formula & case & method & remark & d$_{TS}$(Ni-C), breaking bond [Å] & imaginary frequency of the transition state (magnitude, rigid slab) [cm^-1] & Q$_{ads}$^TS (Bader, net) [e] & ZPE difference between transition state and initial state [eV] \\
\hline
reaction Ni(CO)4* → Ni(CO)3* + CO* on Ni-terminated δ-Ni2Si(100) (axes b < a < c) precovered with 13.4 Si per nm² & lateral cell area: 1.05 nm² & rev-vdW-DF2 & - & 2.62 & 20 & -2.08 & -0.02 \\
reaction Ni(CH3C(CH2)CH3)Cl* → NiCl* + CH3C(CH2)CH3* on Al-terminated NiAl(100) & - & rev-vdW-DF2 & the barrier may be too low, as DFT didn't follow the whole path & 3.56 & 115 & -3.49 & -0.04 \\